r²SCAN+rVV10 gives In₅AtBr₄ in C2/m an energy of formation of -0.61 eV per atom.

DFT (r2SCAN) gives WFeIr₆ in P4/mmm an energy of formation of -0.27 eV per atom.

DFT (r2SCAN) predicts that Sc₂PtGa₈ in P4/mmm has an energy of formation of -0.54 eV per atom.

DFT (r2SCAN) gives LaAg₂Sn in P6₃/mmc an energy of formation of -0.43 eV per atom.

DFT (r2SCAN) gives beta-rubidium oxalate an energy of formation of -1.66 eV per atom.

DFT (r2SCAN) gives Ti₂MoB₆ in P6/mmm an energy of formation of -0.86 eV per atom.

DFT (r2SCAN) gives Ca₂Pt₄CuGe₃ in P4̄m2 an energy of formation of -0.79 eV per atom.

DFT (r2SCAN) gives Mo3CrRh4 in I4/mmm an energy of formation of -0.14 eV per atom.

DFT (r2SCAN) gives TaW14Mo in Cmmm an energy of formation of -0.03 eV per atom.

r²SCAN+rVV10 gives K₄Pu₃HfS₈ in R3̄m an energy of formation of -1.90 eV per atom.

DFT (r2SCAN) gives TiWC in P2₁/c an energy of formation of -0.51 eV per atom.

DFT (r2SCAN) predicts that NbCuSn in Pnma has an energy of formation of -0.05 eV per atom.

DFT (r2SCAN) predicts that Mo₄ZnGeC₂ in P6̄m2 has an energy of formation of -0.04 eV per atom.

DFT (r2SCAN) predicts that MnFe2Ir in I4/mmm has an energy of formation of -0.16 eV per atom.

DFT (r2SCAN) gives HfZr₅In₂ in Pbam an energy of formation of -0.28 eV per atom.

r²SCAN+U gives MgCo₃P₈O₂₄ in C2 an energy of formation of -2.35 eV per atom.

DFT (r2SCAN) predicts that Sc₂Sb in I4/mmm has an energy of formation of -0.87 eV per atom.

r²SCAN+rVV10 gives VAtO₅ in Cc an energy of formation of -1.42 eV per atom.

r²SCAN+rVV10 gives C₅H₈O₃S₂ in P2₁/c an energy of formation of -0.39 eV per atom.

DFT (r2SCAN) predicts that MoCo₂B₄ in Immm has an energy of formation of -0.34 eV per atom.

DFT (r2SCAN) predicts that Ti₆IrHg in Pm3̄ has an energy of formation of -0.36 eV per atom.

DFT (r2SCAN) gives LaCu3 in Pmmn an energy of formation of -0.12 eV per atom.

DFT (r2SCAN) predicts that V₆Mn₂Al in C2/m has an energy of formation of -0.14 eV per atom.

DFT (r2SCAN) predicts that Sc3Rh2In3 in P-62m has an energy of formation of -0.76 eV per atom.